Simulation summary

Calculations on Cd2BaP2 (P-3m1) ((0001)-plane biaxial strain: -0.8%) with PBE (remark: doubtful) yield a CBM effective mass of 0.10 m_0.

Calculations on Ba3HfTi2O9 (Pmm2) (+1.6% uniaxial strain along [010]) with PBE yield a CBM effective mass of 0.83 m_0.

Calculations on In2Ge4O11 (P-1) with r2SCAN+D3(BJ) yield a CBM effective mass of 0.33 m_0.

Calculations on WSeTe (Cm) with optB88-vdW yield a CBM effective mass of 0.63 m_0.

Calculations on W2Se3Te (P21/m) with optB88-vdW yield a CBM effective mass of 0.58 m_0.

Calculations on scandium oxysulfide (I4/mmm) (in the Sc2O2Se lattice) with rSCAN yield a CBM effective mass of 5.00 m_0.

With PBEsol, we obtain for Al3Ga4As6P (I-4m2) a CBM effective mass of 0.09 m_0.

With PBEsol, we obtain for lanthanum niobate (P-4m2) (remark: doubtful) a CBM effective mass of 0.62 m_0.